{"compound": "[PdCl2(H2O)2] in aqueous solution", "system": "square-planar coordination, spin singlet", "method": "B3LYP-D4/C-PCM with no outer waters", "distance from the most positive H to its bonded O atom [angstrom]": 0.974, "ZPE correction [kJ/mol]": 137.7, "palladium coordination number (CN)": 4}
{"compound": "bare Si(100), with buckled dimers (p(2×2)) versus dried amorphous SiO2, with strained, exposed Si and 1.4 free OH per nm²", "system": "initial uptake of methylsilane with no inhibitor, P_prec = 10 Pa", "method": "transition-state theory on rev-vdW-DF2//r2SCAN+rVV10 (no better than guessing on published processes)", "remark": "this method missed its lab check on sticking probabilities; first steps on ideal surfaces, not a film's selectivity; one patch of a glass that a learned potential made; the limits are for a further step that takes 1 s or no time; the slab has a lower form; this approach missed its lab check on selectivity; uptake on bare Si may be too low", "lower limit of the log10 uptake rate ratio (bare Si to dried SiO2) at 400 °C": 2.1, "lower limit of the log10 uptake rate ratio (bare Si to dried SiO2) at 500 °C": 1.6, "lower limit of the log10 uptake rate ratio (bare Si to dried SiO2) at 600 °C": 0.2, "high end of the range of log10 uptake rate ratios for bare Si over dried SiO2 at 400 °C": 3.7, "high end of the range of log10 uptake rate ratios for bare Si over dried SiO2 at 500 °C": 4.6, "high end of the range of log10 uptake rate ratios for bare Si over dried SiO2 at 600 °C": 6.0}
{"compound": "gaseous MePO3H2", "system": "name: methylphosphonic acid", "method": "ωB97M-V without VV10//ωB97X-D3(BJ)", "μ_tot [D]": 1.55, "isotropic static electronic polarizability [Å3]": 6.93}
{"compound": "bare Pt(111)", "system": "reaction MoO2Cl2 → MoO2Cl* + Cl* at a full inhibitor layer of ethanol (bound by EtOH → C2H5O* + ½ H2; 4.2 per nm²), less one molecule per cell,, 1.67 nm² cell", "method": "rev-vdW-DF2//r2SCAN+rVV10", "remark": "not checked against measurements", "ΔE_r for forming the adsorbed products from the non-interacting reactants [eV]": -0.81}
{"compound": "low-density amorphous InGaZnO4 (5.53 g/cm³)", "system": "Ga atom (bonded to 4 O; 3.29 Å from the defect) at interstitial H (charge -1; as H on metal; nearest metals Zn at 1.7 Å, Zn at 1.7 Å, Ga at 3.3 Å, Zn at 3.5 Å and In at 3.7 Å)", "method": "r2SCAN", "remark": "such values missed their lab check; a learned potential made the glass; usually not the lowest form at this charge", "⁷¹Ga quadrupole coupling constant (C_Q) [MHz]": 17.9, "quadrupolar asymmetry": 0.84}
{"compound": "CoSi2 (cobalt disilicide)", "space_group": "Fm-3m, #225", "system": "Ge randomly substituted for Si, Si-site fraction 4%, overall site fraction 2.9/100", "method": "PBEsol", "density of states at the Fermi level [states/(eV atom)]": 0.32}
{"compound": "Xe–Pb pair (neutral atoms, isolated)", "system": "lowest state identified, atoms colliding head-on, vs. initial relative kinetic energy", "method": "scalar-relativistic LDA", "remark": "not checked against measurements", "classical turning point at 300 eV [angstrom]": 1.058, "classical turning point at 1000 eV [angstrom]": 0.791, "classical turning point at 3000 eV [angstrom]": 0.579}
{"compound": "B_Si at a Si dangling-bond site backed by three C atoms near the SiO2/4H-SiC{0001} interface", "system": "0.8 Å from the SiO2/4H-SiC(0001) Si-face interface (interface 1), on the 4H-SiC side", "method": "r2SCAN", "remark": "one site in one model; not checked against measurements", "passivation reaction energy (negative if exothermic) exchanging atoms with α-rhombohedral B and Si (Fermi level at mid-gap of 4H-SiC) [eV]": -0.51}
{"compound": "non-crystalline SiBCN with 8 atom % H (represented by Si28B24N54C8H10)", "system": "reaction B-N + NH3 → B-NH2 + H-N of one molecule with one B-N bond, reaction at one typical bond 1.45 Å long, with 2 N and 1 C around the attacked boron and 1 B and 2 Si around the outgoing nitrogen, whose remaining bonds lie 104° and 116° from the reacting bond", "method": "r2SCAN+rVV10", "remark": "the glass is a bond-switching model; this glass's gap and easiest reactions may be those of defects; the attacked bond doesn't fully break", "zero-point energy (ZPE) contribution to the transition state energy, referenced to the isolated molecule and the empty glass [eV]": -0.02}
{"compound": "*Al(CH3)2F → *Al(CH3)2 + *F on the Al/Co-terminated CoAl(110) facet", "method": "RPBE//rev-vdW-DF2", "remark": "this method puts whole depositions too far uphill", "ΔE_r (each adsorbed species calculated separately) [eV]": 0.47}
{"compound": "an O vacancy holding two H in amorphous In-Ga-Zn oxide (In:Ga:Zn = 5:1:6)", "method": "HSE06 (relaxed in HSE06)", "remark": "a learned potential made the glass; not checked against measurements", "standard deviation over vacancy sites of the energy change per H on trapping H from H2 gas, charge 0 for the empty and 0 for the filled vacancy, Fermi level at the conduction band minimum (CBM) [eV]": 0.20, "standard deviation over vacancy sites of the energy change per H on trapping H from H2 gas, charge +2 for the empty and 0 for the filled vacancy, Fermi level at the conduction band minimum (CBM) [eV]": 0.17}
{"compound": "interstitial N at the NiAl(110)/Ru(0001) coincidence interface", "system": "most favorable interstitial site, one solute per 0.93 nm² of interface, 8:15 coincidence of surface cells, twist angle 30°, in-plane strains of -0.2% and -2.2% in Ru", "method": "r2SCAN", "remark": "not checked against measurements; an idealized interface, with no sites tried inside the Ru", "solute segregation energy from a bulk interstitial position in NiAl (negative for binding) [eV]": -1.04}
{"compound": "a-InGaZnO (In:Ga:Zn = 3:1:1)", "system": "O atom (bonded to 3 In and 1 Ga; 3.01 Å from the defect) at an O vacancy holding one H (charge +1; as H on metal; the missing O was bonded to 3 In; nearest metals In at 2.0 Å, In at 2.1 Å, In at 2.2 Å, In at 3.2 Å and Ga at 3.6 Å)", "method": "r2SCAN", "remark": "not checked against measurements; a learned potential made the glass; without the cell's charged background, about 0.2 eV higher per unit of positive charge; with the core hole its sign may differ", "initial-state contribution to the O 1s binding energy shift from the average over O atoms in the defect-free film [eV]": 0.58, "initial-state contribution to the O 1s binding energy shift, referenced to the same atom with no defect present [eV]": 0.17}
{"compound": "interfacial S in the coincidence cell of Cu(111) on Ta-terminated trigonal Ta2N(0001)", "system": "solute substitution for Cu at a distance of 1.0 Å from the interface plane, one solute per 0.72 nm², 13:9 surface-cell coincidence, 13.9° rotation, strain on Ta2N -1.2% and -1.2%", "method": "r2SCAN", "remark": "not checked against measurements; an idealized interface, with no sites tried inside the Ta2N", "segregation energy ΔE_seg from a bulk Cu substitutional site (negative if bound) [eV]": -0.54}
{"compound": "perovskite SrTiO3 with 4 Ti replaced by Zr in a supercell of 8 formula units", "system": "disorder modeled by one SQS, zero external stress, Cc space group, a ≤ b ≤ c in pseudocubic notation", "method": "PBEsol", "remark": "not checked against measurements; the cell is polar, so this may be a frozen ferroelectric's response; omits the quantum motion that keeps real SrTiO3 non-polar; includes local shifts around the defects", "formal-charge ionic polarization [μC/cm2]": 14.8}
{"compound": "gas-phase abstraction Ni(tmeda)Cl2 + H → Ni(CH3N(CH3)CH2CHN(CH3)CH3)Cl2 + H2", "system": "tmeda: tetramethylethylenediamine", "method": "ωB97M-V//ωB97X-D3(BJ)", "remark": "this method missed its lab check on activation energies; spin-contaminated", "activation enthalpy at 298 K relative to the separated reactants on the doublet surface [kJ/mol]": 70.3}
{"compound": "hexagonal La2O3", "space_group": "P-3m1", "system": "Cr on La's site", "method": "HSE06", "nearest-neighbor Cr-O distance (charge state +3) [angstrom]": 1.62, "Cr displacement from the ideal lattice site, charge state +3 [angstrom]": 0.73, "nearest-neighbor Cr-O distance (charge state +2) [angstrom]": 1.66, "Cr displacement from the ideal lattice site, charge state +2 [angstrom]": 0.76, "nearest-neighbor Cr-O distance (charge state +1) [angstrom]": 1.77, "Cr displacement from the ideal lattice site, charge state +1 [angstrom]": 0.73}
{"compound": "O at the Σ3 (112)[1-10] symmetric tilt grain boundary of bcc W", "system": "one impurity atom per 0.74 nm²", "method": "PBEsol", "remark": "the same calculation in r2SCAN missed its lab check", "ΔE_seg for the lowest-energy segregation site, bulk W interstitial reference (negative = attractive) [eV]": -1.67}
{"compound": "the aqueous cleavage of the Si-N bond of Si(OH)3-NH2 (a cluster model of silicon nitride) by water (helped by H3PO4)", "system": "3 further explicit waters, etchant at 1 mol/L, associative path", "method": "B3LYP-D4/C-PCM", "remark": "this method missed its lab check; ωB97M-V's Si-N barriers are far below those from measured etch rates", "rise in G at 25 °C evaluated between the same two points as the ωB97M-V barrier [kJ/mol]": 31.2}
{"compound": "H–Ir pair (neutral atoms, isolated)", "system": "lowest state found, E(AB) − E(A) − E(B)", "method": "scalar-relativistic PBE0", "remark": "not checked against measurements", "potential energy of interaction with the atoms 0.3 Å apart [eV]": 513.0, "potential energy of interaction with the atoms 0.35 Å apart [eV]": 353.0, "potential energy of interaction with the atoms 0.4 Å apart [eV]": 249.9}
{"compound": "GaSb (gallium antimonide)", "space_group": "F-43m, #216", "system": "Be substituting for Ga at the (110) antiphase boundary, q = -1", "method": "r2SCAN (VASP)", "Bader charge on Be at the site closest to the fault plane [e]": 1.4, "minimum Be–Ga separation for the site nearest the fault plane [angstrom]": 2.275, "off-center displacement of Be at the site closest to the fault plane [angstrom]": 0.14, "Bader charge on Be in the bulk-like region far from the fault [e]": 1.4, "distance from Be to its nearest Sb neighbor in the bulk-like region far from the fault [angstrom]": 2.484, "Be off-site displacement (far from the fault plane) [angstrom]": 0.01}
{"compound": "reaction H2* + F* → HF* + H* on Si-terminated C54-TiSi2(111)", "method": "RPBE//rev-vdW-DF2", "remark": "not checked against measurements", "ΔE_r (each adsorbed species calculated separately) [eV]": 0.81}
{"compound": "isolated Nb atom on a suspended pristine InSe monolayer", "method": "r2SCAN+rVV10", "remark": "this method missed its lab check; the highest hop lies on one face, not in the crossing", "E_TS (through-sheet penetration, free atom = 0) [eV]": -2.39, "transition-state energy for passing through the sheet, relative to bulk Nb [eV]": 4.37}
{"compound": "AlP", "space_group": "F-43m", "system": "Zr on Al's site at the intrinsic stacking fault on (111), charge +1, relative to its site in the bulk on the polar fault's lower-energy side", "method": "HSE06 on r2SCAN geometries (VASP)", "remark": "not checked against measurements; uncertain by about 0.005 eV from the potential step across the fault", "site energy ΔE in a hexagonal (h) stacking environment, 0.4 Å from the centre of the planar defect towards the cation-terminated face [eV]": -0.060, "site energy E_site in hexagonal (ABA) stacking at a distance of 2.8 Å from the central plane of the fault in the anion-face direction [eV]": 0.021, "relative energy of the site with local cubic stacking 3.6 Å from the fault midplane on the cation-face side [eV]": -0.061}